Task: estimate the r2SCAN-D4/SMD//B3LYP-D4 result for the aqueous Ga(OH)$_{2}$(H$_{2}$O)-PH$_{2}$ + OH⁻ reaction (Ga–P cleavage, GaP cluster model) (no further explicit waters, etchant at 1 mol/L, hydrolysis) (remark: this method missed its lab check; the change with temperature is unreliable; the metal has fewer neighbors than in many solids, so may react far more easily than its film; the metal may hold too few waters; with so few waters the separated reactants lie too high, so the etchant seems too reactive; ωB97M-V's barriers on metals are below measured ones).
Answer: log10 of the Eyring rate per bond in s⁻¹ (80 °C, 1 mol/L of etchant) -1.1

Task: estimate the PBEsol + harmonic transition-state theory on rescaled RPBE geometries and vibrations result for migration of the nitrogen interstitial in Ni in Fm$\bar{3}$m, no. 225 (FM, p(NH$_{3}$) = p(H$_{2}$) = 1 bar, dilute limit assumed, compound formation neglected) (remark: the same calculation in RPBE missed its lab check on diffusivities).
Answer: log10 of the permeability in atoms/(m s) (100 °C) -13.5, log10 of the permeability in atoms/(m s) (400 °C) 3.2 and log10 of the permeability in atoms/(m s) (800 °C) 11.1

Q: What does optB88-vdW//rev-vdW-DF2 give for the reaction CoH(PF3)4(g) + Al(CH3)3(g) → CoAl(s) + 4 PF3(g) + C2H6(g) + CH4(g) (remark: this method missed its lab check, putting depositions too far uphill)?
A: The electronic reaction energy is -0.29 eV, the reaction free energy with each gas at 1 bar (200 °C) is -2.97 eV, the reaction free energy with each gas at 1 bar (300 °C) is -3.50 eV and the reaction free energy with each gas at 1 bar (400 °C) is -4.02 eV.

Q: What does r²SCAN give for Cu (fcc) sigma-3 (111)[1$\bar{1}$0] symmetric tilt grain boundary containing Ni (replacing Cu at the grain-boundary plane, solute density 1/0.66 nm⁻²) (remark: this method missed its lab check)?
A: The segregation energy from a substitutional site in bulk Cu (negative if bound) is 0.03 eV.

Task: estimate the LC-ωPBE-D3(BJ)/SMD//B3LYP-D4 with no outer waters result for the reaction [Pt(H$_{2}$O)$_{4}$]²⁺ + C$_{5}$H$_{7}$O$_{2}$⁻ ⇌ [Pt(C$_{5}$H$_{7}$O$_{2}$)(H$_{2}$O)$_{2}$]⁺ + 2 H$_{2}$O in aqueous solution (ligand, in any protonation state: acetylacetonate) (remark: the same calculation in ωB97M-V/SMD missed its lab check; the method's mean absolute error on like measurements is 8.8 log units).
Answer: log10 of the binding constant at 25 °C 29.0

Q: What does r2SCAN on r2SCAN+rVV10 geometries give for an F atom (in a molecule with no bond to the surface; bonded to Cl; 0.4 Å above the adsorbate-free surface's top heavy atom) of intact adsorbed ClF3 on clean amorphous InGaZnO$_{4}$ (surface coverage 0.86 nm⁻²) (remark: one small patch, and a learned potential made the glass; partly dissociated, with a bond stretched by over 18%; at best metastable, as a reacted form is lower)?
A: The Bader charge of F (ground state) is -0.43 e.

Task: estimate the r2SCAN-D4/SMD//B3LYP-D4 with no outer waters result for the aqueous conversion of [ZnCl(OH)(H2O)2] (distorted tetrahedral, singlet) to [ZnCl(OH)(H2O)3] (trigonal bipyramidal, singlet) (any H2O consumed or released counted as liquid water) (remark: not checked against measurements).
Answer: standard Gibbs energy change at 25 °C 9.4 kJ/mol

Q: What does r2SCAN + a Boltzmann size-effect model give for ScGe in Cmcm, no. 63 ((001) single crystal, transport along [100], fully diffuse surface scattering (p = 0)) (remark: not checked against measurements; its bulk resistivity comes from a calculation that missed its lab check)?
A: The square-wire resistivity at 295 K (5 nm wide) is 200 μΩ cm, the square-wire resistivity at 295 K (10 nm wide) is 129 μΩ cm and the square-wire resistivity at 295 K (20 nm wide) is 94.4 μΩ cm.